Task: estimate the r²SCAN result for SrCuScSeS₂ (space group Cmcm).
Answer: magnitude of the Cu quadrupole coupling constant 10.4 MHz, max. NQR freq. (Cu) 5.54 MHz, principal EFG component Vzz at the Sc site 0.98 ×10²¹ V/m², Sc-site field-gradient asymmetry parameter 0.56, magnitude of the Sc quadrupole coupling constant 5.19 MHz and max. NQR freq. (Sc) 1.08 MHz

Task: estimate the r²SCAN result for Mg₂Pd₃Cu (space group P4/mmm).
Answer: DOS at EF 0.29 per eV per atom

Q: What does r2SCAN+U give for MgFeV(P₂O₇)₂ (space group P1)?
A: The ⟨V_Bader⟩(Mg) is 5.3 Å³, the ⟨V_Bader⟩(Fe) is 7.6 Å³, the ⟨V_Bader⟩(V) is 8.2 Å³, the ⟨V_Bader⟩(P) is 2.8 Å³ and the ⟨V_Bader⟩(O) is 15.4 Å³.

Task: estimate the r²SCAN result for V2CoIr (space group P4/mmm).
Answer: volume 12.7 A^3/atom